Computed values

crystal & case & theory & remark & molecular ΔE_ads (negative for binding) [eV] \\
\hline
methylated amorphous SiO2 (a model of SiOCH), with 2.8 Si-CH3 and 1.4 OH per nm², carrying the product of O-H* + RuCp2 → O-Ru(C5H5)* + CpH & H2 adsorbed, 1.45 nm² supercell & rev-vdW-DF2//r²SCAN+rVV10 & not checked against measurements; one patch of a glass that a learned potential made; the slab may have a lower form & -0.40 \\
bare tungsten(110) & H2O adsorbed on a full inhibitor layer of butylphosphonic acid (bound by BuPO3H2 → PC4H10O3* + ½ H2; 5.4 per nm²), 1.48 nm² supercell & rev-vdW-DF2//r²SCAN+rVV10 & r2SCAN+rVV10 missed its lab check on layers' densities and losses & -0.15 \\